Calculated properties

Within PBEsol on HSE06 geometries, a pair made of a N-for-O substitution and a missing O atom (N_O–V_O) in rutile GeO2 (+2 charge state, S = 1/2, near-C2v symmetry) is found to have a net spin on all the Ge atoms of -0.02 electrons, a net spin on all the N atoms of 0.76 electrons and a net spin on all the O atoms of 0.26 electrons.

Within r²SCAN on HSE06 geometries, a pair made of a missing Si atom and a H interstitial (V_Si–H_i) in zinc-blende Si0.5Ge0.5 (ordered alloy phase, defect charge -1, spin quantum number 1, local symmetry close to C_3v) is found to have a net spin on all the Ge atoms of 1.26 electrons, a net spin on all the H atoms of 0.07 electrons and a net spin on all the Si atoms of 0.67 electrons.

A Ge-for-Si substitution (Ge_Si) in quartz (SiO2) (space group P3221, no. 154) (q = -1, S = 1/2, approximately C1 symmetry) was studied in PBEsol on HSE06 geometries (remark: a lower, rearranged state exists), where its net spin on all the Ge atoms equals 0.41 electrons, its net spin on all the O atoms equals 0.55 electrons and its net spin on all the Si atoms equals 0.03 electrons.